First-principles data

## (001) Ni₅Cu₆ surface (space group C2/m), 10.7 Å film
r2SCAN meta-GGA results
WF: 4.41 eV

## (100) BaZnAlSi₂ surface (space group I-4m2), 8.9 Å film
r²SCAN+SOC results
surface energy per unit area: 0.69 J m⁻²

## MgZr₄Cu (space group P4/mmm), gold on the magnesium site, 1 in 4
r²SCAN+SOC results
DOS within ~0.4 eV of EF: 0.804 states/eV per atom

## (010) Pb₂FeBiO₆ surface (space group C2/m), 5.7 Å film
r2SCAN meta-GGA results
remark: not the ground state
net spin moment: 0.30 Bohr magnetons per atom

## Na₇Ag₅Sb₄O₁₆ (space group P2)
DFT (PBEsol) results
cell volume per atom: 13.1 Å^3/atom

## (010) KAsF₆ surface (space group C2/m), 15.4 Å film
HSE06 hybrid DFT results
average distance from each atom to its closest neighbor: 1.860 angstrom
slab thickness between the outermost nuclei: 14.36 angstrom
shortest nearest-neighbor distance: 1.717 angstrom

## CsMnCrF₆ (space group P312)
vdW-DF-C09 results
largest local magnetic moment (spin contribution): 4.588 Bohr magnetons

## (10-10) PtCu₄Ga surface (space group P-3m1), 14.4 Å film
DFT (PBEsol) results
WF: 4.89 eV

## (11-20) Ba₄N₂HBr surface (space group R-3m), 4.0 Å film
HISS results
calculated E_gap: 1.84 eV

## Sr3LaPt8 (space group Cm), neutral C interstitial, 36-atom cell, from the pure elements
HSE06 hybrid DFT results
remark: doubtful: it includes the strain energy of another functional's geometry
defect formation energy: 1.85 eV

## TiZr₂Ga₂ (space group P4/mbm)
PET-OMat-S (machine-learned potential) results
cell volume per atom: 19.1 Å^3/atom

## Sc₃Cu₂Al₇ (space group C2/m), tin on the aluminum site (6-fold site), 1 in 21
DFT-LDA results
DOS within ~0.4 eV of EF: 0.401 states/eV per atom

## Mg6Si2N (space group Fm-3m), (111) surface, 4.9 Å film
r²SCAN+rVV10 results
remark: doubtful: it includes the strain energy of another functional's geometry
surface energy per unit area: 0.94 J m⁻²

## Zn₃Sb₂ (space group P-1)
DFT (PBEsol) results
cell parameter a: 4.404 angstrom
lattice parameter b: 7.554 angstrom
unit-cell edge length c: 8.496 angstrom
crystal density: 6.001 g/cm³
average distance from each atom to its closest neighbor: 2.563 angstrom
shortest nearest-neighbor distance: 2.534 angstrom
observed: Zn3Sb2 (phase not stated): density = 6.3 g/cm³

## Ga₂Al₃N₅ (space group Imm2)
r2SCAN meta-GGA results
electron band mass: 0.27 m₀

## (100) Nb₈Au surface (space group I4/mmm), 14.5 Å film
r2SCAN meta-GGA results
calculated E_gap: 0.00 eV

## (10-10) Y₃PtGa₃Sn₂ surface (space group P-62m), 18.8 Å film
optB88-vdW results
DOS within ~0.2 eV of EF: 0.401 states/eV per atom

## Ta2WMoN4 (space group P2/m), neutral Mo vacancy, 32-atom cell
r2SCAN meta-GGA results
mean outward relaxation of the nearest neighbours around the defect: 0.022 angstrom
maximum atomic displacement in the host lattice: 0.123 angstrom

## TlAsTe₂ (space group R3m), neutral vacancy on the thallium sublattice, 28-atom cell, from the pure elements
DFT-LDA results
defect formation energy: 0.69 eV

## (110) MgHgTe₂ surface (space group I-42d), 11.4 Å film
HSE06 hybrid DFT results
VBM depth below vacuum: 5.82 eV

## (11-20) Ga₂Al₂P₃As surface (space group P3m1), 3.9 Å film
HISS+SOC results
calculated E_gap: 3.03 eV

## K₃ScH₂F₄ (space group C2/m)
HSE06 hybrid DFT results
ΔEf: -2.42 eV/atom

## SrIr₂In₂ (space group I4/mmm), germanium on the indium site, 1 in 10
r2SCAN meta-GGA results
substitution energy E_sub: -0.22 eV

## GeSi₁₃ (space group Cm)
DFT (PBEsol) results
cell parameter a: 16.81 angstrom
lattice parameter b: 3.861 angstrom
unit-cell edge length c: 9.448 angstrom

## SnSi₁₁ (space group P31m), neutral native silicon interstitial, 36-atom cell, Sn-rich
r2SCAN meta-GGA results
remark: doubtful
defect formation energy: 3.47 eV

## MnIn2SnO6 (space group R-3), neutral Sn-on-In antisite, 30-atom cell, from the pure elements
HSE06 hybrid DFT results
remark: not the ground state; doubtful: it includes the strain energy of another functional's geometry
defect formation energy: 1.46 eV

## (010) W₂MoVO₈ surface (space group Cmm2), 10.2 Å film
DFT (PBEsol) results
remark: doubtful
WF: 5.25 eV

## In₃Se₂ (space group Fdd2), neutral selenium on the indium site (5-fold site), 30-atom cell
DFT (PBEsol) results
mean outward relaxation of the nearest neighbours around the defect: 0.318 angstrom
maximum atomic displacement in the host lattice: 1.498 angstrom

## Na₂CuAs (space group Cmcm), neutral vacancy on the copper sublattice, 32-atom cell
DFT-LDA results
remark: doubtful
net spin magnetization integrated over the cell: 0.193 Bohr magnetons
largest local magnetic moment (spin contribution): 0.058 Bohr magnetons

## fluorite-type PtAl2 (space group Fm-3m), Cu substituting for Al, 1 in 16
DFT (PBEsol) results
remark: doubtful
substitution energy E_sub: 1.46 eV

## CsCl-type KF, sulfur on the fluorine site, 1 in 16
mBJ results
calculated largest gap near EF: 7.880 eV
calculated energy gap between occupied and unoccupied states: 0.000 eV
observed: undoped KF (Fm-3m): band gap = 10.8 eV

## Pt5Se6Te4 (space group P-3m1), Ga substituting for Pt (next to 3 Se and 3 Te), 1 in 20
r²SCAN+D3(BJ) results
substitution energy E_sub: -0.07 eV